Simulation summary

ScZr2Al in P4/mmm
functional: DFT-HSE06
electronic density of states near the Fermi level (within about 0.4 eV): 0.849 states/eV per atom
Hill shear modulus: 44.54 GPa
Young's modulus (Voigt–Reuss–Hill average): 114.6 GPa
elastic tensor component C11: 138.8 GPa
elastic tensor component C12: 72.83 GPa
elastic tensor component C13: 62.56 GPa

SnSi3 in P3m1, neutral Si vacancy (site 4 of 9), 36-atom cell
functional: DFT-r2SCAN
electronic density of states near the Fermi level (within about 0.4 eV): 0.197 states/eV per atom

Ir2PtNiAl4 in P4mm, Co substituting for Ir (8-fold site), 1 in 8
functional: DFT (LDA)
electronic density of states near the Fermi level (within about 0.4 eV): 0.314 states/eV per atom

Zr5AgSn3 in P63/mcm
functional: OFR2
electronic density of states near the Fermi level (within about 0.4 eV): 0.739 states/eV per atom

Mg4SnSb in P4/mmm, neutral Sb on the Sn site (Sb_Sn), 48 atoms per supercell
functional: DFT-HSE06
remark: doubtful
electronic density of states near the Fermi level (within about 0.4 eV): 0.370 states/eV per atom

Ti6Pt7Al16 in Fm-3m
functional: WC
electronic density of states near the Fermi level (within about 0.4 eV): 0.336 states/eV per atom

ordered CoAs0.25Sb0.75 in Pmm2
functional: HISS
remark: doubtful: the cells may be in different spin or electronic states, so their differences needn't come from the stated change
electronic density of states near the Fermi level (within about 0.4 eV): 0.433 states/eV per atom

ordered Hf0.5Zr0.5Ge in Pmc21, Pb dopant on a Ge site (Pb_Ge) (next to 2 Ge, 4 Hf and 3 Zr), substituted fraction x = 1/16
functional: HSE12s
electronic density of states near the Fermi level (within about 0.4 eV): 0.249 states/eV per atom

Hf2Zr4TiN7 in Cm, neutral N vacancy (V_N) (site 6 of 7), 42 atoms per supercell
functional: r²SCAN+SOC
electronic density of states near the Fermi level (within about 0.4 eV): 0.346 states/eV per atom

Sr2ZrTaO6 in P-1
functional: DFT-PBEsol
electronic density of states near the Fermi level (within about 0.4 eV): 0.219 states/eV per atom

LaY4Al5 in P4/mmm, neutral Y vacancy (V_Y) (site 1 of 2), 40 atoms per supercell
functional: DFT-r2SCAN
electronic density of states near the Fermi level (within about 0.4 eV): 0.524 states/eV per atom

SrRh4Si3 in P4/mmm, neutral native Si interstitial (Si_i), 32 atoms per supercell
functional: r²SCAN+rVV10+SOC
electronic density of states near the Fermi level (within about 0.4 eV): 0.320 states/eV per atom

Ru4Zn2GaGe in P4/mmm, neutral Ge on the Ru site (Ge_Ru), 32 atoms per supercell
functional: DFT-HSE06
electronic density of states near the Fermi level (within about 0.4 eV): 0.577 states/eV per atom

SrCaRu2O6 in Amm2, Cl substituting for O (site 2 of 4), 1 in 18
functional: DFT-HSE06
electronic density of states near the Fermi level (within about 0.4 eV): 0.250 states/eV per atom

Au4AgIn in C2/m
functional: DFT-PBEsol
electronic density of states near the Fermi level (within about 0.4 eV): 0.298 states/eV per atom

Zr2InC in R-3m, Ag substituting for In, 1 in 7
functional: DFT-PBEsol
electronic density of states near the Fermi level (within about 0.4 eV): 0.419 states/eV per atom

In3Cu2Co2Sb3 in P3m1
functional: BLYP
electronic density of states near the Fermi level (within about 0.4 eV): 0.507 states/eV per atom

Sc6In2O in Fm-3m
functional: DFT-HSE06
electronic density of states near the Fermi level (within about 0.4 eV): 0.854 states/eV per atom

Ni7Al in Fm-3m, neutral B interstitial defect (B_i), 32 atoms per supercell
functional: DFT-PBEsol
electronic density of states near the Fermi level (within about 0.4 eV): 1.249 states/eV per atom
spin polarisation of the electronic states near the Fermi level: -28.93 %
maximum local spin moment: 0.427 μB

Sc3PtGa2Al3 in P-62m
functional: DFT (LDA)
electronic density of states near the Fermi level (within about 0.4 eV): 0.301 states/eV per atom

Sc2AgSi2 in P4/mbm, neutral Xe interstitial defect (Xe_i), 30 atoms per supercell
functional: DFT-r2SCAN
electronic density of states near the Fermi level (within about 0.4 eV): 0.376 states/eV per atom

Ir5In3 in Cmmm
functional: OFR2
electronic density of states near the Fermi level (within about 0.4 eV): 0.899 states/eV per atom

PdSnF6 in R-3, Pb dopant on a Sn site (Pb_Sn), substituted fraction x = 1/4
functional: DFT-PBEsol
electronic density of states near the Fermi level (within about 0.4 eV): 0.365 states/eV per atom

Sb3SeS2 in P1
functional: rev-vdW-DF2
remark: doubtful
electronic density of states near the Fermi level (within about 0.4 eV): 0.154 states/eV per atom